formula	method	remark	result
A15 Cr3Si(100) grown on face-centered cubic Au(100), coincidence cell 4	r²SCAN+rVV10	-	ideal work of separation (W_sep) 3.18 J m-2; d_min (film–substrate) 2.55 angstrom; work function difference (Cr3Si minus Au) -1.10 eV
I4/mmm MoSi2(110) on R-3m NaYS2(0001)	r²SCAN+rVV10	this method failed a lab check: work of separation	ideal work of separation (W_sep) 0.384 J m-2
cubic K2Se(110) grown on tetragonal Ga2AsP(112) [zincblende (110)], coincidence cell 4	r²SCAN+rVV10	-	ideal work of separation (W_sep) 0.449 J m-2; d_min (film–substrate) 2.45 angstrom; interface dipole Δ -1.94 eV
cubic TiRu(100) grown on tetragonal AlInAs2(100) [zincblende (110)], coincidence cell 3	r²SCAN+rVV10	this method failed a lab check: work of separation	ideal work of separation (W_sep) 3.11 J m-2
Fm-3m SrTe(100) on F-43m BAs(110), fit 2	r²SCAN+rVV10	-	ideal work of separation (W_sep) 0.385 J m-2; d_min (film–substrate) 2.41 angstrom; interface dipole Δ -1.14 eV
cubic SrMg(110) grown on polar orthorhombic ZrO2(110)	r²SCAN+rVV10	this method failed a lab check: work of separation	ideal work of separation (W_sep) 1.43 J m-2
hexagonal Mg(0001) grown on hexagonal Re(0001)	r²SCAN+rVV10	-	ideal work of separation (W_sep) 2.74 J m-2; d_min (film–substrate) 2.72 angstrom; work function difference (Mg minus Re) -1.20 eV
Fm-3m Pt(111) on Immm Sr2PdO3(001), fit 2	r²SCAN+rVV10	this method failed a lab check: work of separation	ideal work of separation (W_sep) 1.05 J m-2
body-centered cubic V(100) grown on cubic CsPbF3(100)	r²SCAN+rVV10	this method failed a lab check: work of separation	ideal work of separation (W_sep) 1.53 J m-2
cubic SrS(100) grown on cubic Ge(100)	r²SCAN+rVV10	-	ideal work of separation (W_sep) 0.604 J m-2; d_min (film–substrate) 2.46 angstrom; interface dipole Δ -1.72 eV
cubic Ba2MgWO6(110) grown on tetragonal AgAlSe2(110)	r²SCAN+rVV10	-	ideal work of separation (W_sep) 0.845 J m-2; d_min (film–substrate) 1.79 angstrom; interface dipole Δ -1.40 eV
I-42m Cu2ZnGeSe4(001) on Pmc21 AlInN2(010) [wurtzite (10-10)], fit 2	r²SCAN+rVV10	-	ideal work of separation (W_sep) 1.29 J m-2; d_min (film–substrate) 1.89 angstrom; interface dipole Δ -0.0379 eV